First-principles data

We ran DFT-r2SCAN on Ca2Pt3AgSi4 (P-4m2) and found that its Fermi-level density of states g(E_F) in the presence of SOC is 0.38 per eV per atom.
We ran DFT-r2SCAN on CaCu (Pnma) and found that its nearest-neighbour Cu–Cu distance is 2.44 angstrom and its Ca–Cu nearest-neighbor distance is 2.99 angstrom.
When YPd3Pt2 (R-3m) is calculated with DFT-r2SCAN, the mean Y Bader volume is 12.6 Å^3, the mean Pd Bader volume is 16.8 Å^3 and the mean Pt Bader volume is 17.8 Å^3.
When LaRuRhAs2 (I-4m2) is calculated with DFT-r2SCAN, the reflectance at 450 nm is 44 %, the reflectance at 550 nm is 47 %, the reflectance at 633 nm is 51 % and the reflectance at 650 nm is 51 %.
When Co2ZnC (R3m) is calculated with DFT-r2SCAN, the free-carrier plasma energy without interband screening is 2.94 eV, the lowest of the three principal unscreened plasma energies is 2.35 eV, the lowest plasmon energy ħω_pl is 12.79 eV, the α_s (opaque sample) is 48 %, the T_vis of a 10 nm film is 26 % and the hyperbolic spectral bandwidth Δ(ħω) is 0.08 eV.
When Sc2CrAgC (P4/mmm) is calculated with DFT-r2SCAN, the mean Sc Bader volume is 11.2 Å^3, the mean Cr Bader volume is 15.3 Å^3, the mean Ag Bader volume is 29.4 Å^3 and the mean C Bader volume is 15.0 Å^3.
We ran DFT-r2SCAN on AuGe5Se4 (I4/mmm) and found that its density of states at the Fermi level is 0.20 per eV per atom.
When KGeICl2 (P21/m) is calculated with r²SCAN+rVV10, the formation energy is -1.31 eV per atom.
We ran DFT-r2SCAN on CaSc2Se3 (Immm) and found that its interband ε_2 at 0.5 eV is 5.1, its interband ε_2 at 0.75 eV is 18, its interband ε_2 at 1 eV is 6.5, its interband ε_2 at 1.25 eV is 3.1, its interband ε_2 at 1.5 eV is 2.2 and its interband ε_2 at 2 eV is 1.4.
We ran DFT-r2SCAN on Y4RhGa12 (Im-3m) and found that its mean Y Bader volume is 15.4 Å^3, its mean Rh Bader volume is 20.8 Å^3 and its mean Ga Bader volume is 19.3 Å^3.
When Ta3Ir (Pm-3n) is calculated with DFT-r2SCAN, the colour parameter L* is 83, the redness (a*) is 0.00, the b* value is -4 and the CIELAB chroma C* is 4.
We ran r²SCAN+U shifted to the HSE06 gap on Cr2F5 (C2/c) and found that its static index of refraction (electronic only) is 1.59, its ε_∞ is 2.53, its index of refraction at 589 nm is 1.63, its Δn (long-wavelength limit) is 0.039, its Δn at 589 nm is 0.055 and its lowest photon energy with direct absorption coefficient α_dir ≥ 1 μm⁻¹ is 2.64 eV.
We ran r²SCAN+rVV10 on Ag2FeSnSe4 (Pmn21) and found that its 4d-projected electron count per Ag site in the occupied bands is 9.8, its centre of gravity of the occupied Ag 4d states with respect to the top of the valence band is -3.77 eV, its 3d-projected electron count per Fe site in the occupied bands is 6.4, its centre of gravity of the occupied Fe 3d states with respect to the top of the valence band is -3.24 eV, its 5s-projected electron count per Sn site in the occupied bands is 1.3 and its centre of gravity of the occupied Sn 5s states with respect to the top of the valence band is -8.44 eV.
We ran r²SCAN+rVV10 on K8SnP4 (Fd-3m) and found that its Sn–P nearest-neighbor distance is 2.61 angstrom, its K–Sn nearest-neighbor distance is 3.26 angstrom and its K–P nearest-neighbor distance is 3.38 angstrom.
We ran r²SCAN shifted to the HSE06 gap on Na3PSe3S (R3c) and found that its static index of refraction (electronic only) is 2.17, its ε_∞ is 4.72, its index of refraction at 589 nm is 2.28, its Δn (long-wavelength limit) is 0.053, its Δn at 589 nm is 0.070 and its lowest photon energy with direct absorption coefficient α_dir ≥ 1 μm⁻¹ is 3.44 eV.
We ran DFT-r2SCAN on Ti8MoSi2 (C2/m) and found that its electric field gradient (EFG) V_zz at molybdenum nuclei is -12.6 ×10²¹ V/m², its EFG asymmetry parameter η at the Mo site is 0.19, its magnitude of the Mo quadrupole coupling constant is 6.70 MHz, its highest Mo NQR frequency is 2.00 MHz, its electric field gradient (EFG) V_zz at silicon nuclei is 1.74 ×10²¹ V/m² and its EFG asymmetry parameter η at the Si site is 0.50.
When Rb2YbBr4 (I4/mmm) is calculated with DFT-HSE06, the computed VBM–CBM gap is 2.66 eV.
We ran r²SCAN shifted to the HSE06 gap on ZnBe2Cl6 (C2/c) and found that its static index of refraction (electronic only) is 1.69, its ε_∞ is 2.87, its index of refraction at 589 nm is 1.71, its Δn (long-wavelength limit) is 0.014, its Δn at 589 nm is 0.014 and its V-number is 50.
When C14H20CoSi2 (P21) is calculated with r²SCAN+rVV10, the valence band edge splitting ΔE_v between spin channels is 1.41 eV and the CBM offset between the two spin channels is 0.54 eV.
We ran DFT-r2SCAN on Ba2BN2Cl (I4132) and found that its electron effective mass m* is 0.62 m₀.
When Ca2Te2O7 (Cm) is calculated with DFT-r2SCAN, the distance to the convex hull is 64 meV atom⁻¹, the cohesive energy (E_coh) is 4.58 eV per atom, the ρ_calc is 4.66 g/cm³ and the formation energy with SOC is -1.968 eV per atom.
When Ca2Fe2O5 (Pbam) is calculated with r²SCAN+U, the slope of ln(magnetic moment) vs. ln(volume) is 0.13 and the B is 122 GPa.
We ran r²SCAN+rVV10 on KIrSi (P4/nmm) and found that its Fermi-level density of states g(E_F) in the presence of SOC is 0.15 per eV per atom and its cohesive energy with SOC is 4.65 eV per atom.
When MgAl2SiN4 (I-42m) is calculated with DFT-r2SCAN, the splitting of the top two valence bands is 0.21 eV.